At the r²SCAN+SOC level, the (001) surface of hafnium niobium germanide (HfNb₂Ge) [No. 63] (8.1 Å film) (remark: doubtful: it includes the strain energy of another functional's geometry) shows a surface energy of 2.31 J/m². At the DFT-HSE06 level, a Se-for-O substitution (next to 2 Ge and 1 Ti) in TiGeO₄ [No. 26] (1 in 16) shows a calculated widest gap near the Fermi level of 3.737 eV and a calculated gap between filled and empty levels of 3.737 eV. According to SCAN, In₂SiS₂Se [No. 2] (remark: doubtful: it includes the strain energy of another functional's geometry) has an energy of formation of -0.55 eV per atom. At the r²SCAN+SOC level, Sn substituting for Al in Nb4AlC3 [P63/mmc] (12.5% Sn) shows a density of states within about 0.4 eV of the Fermi level of 0.319 states/eV per atom.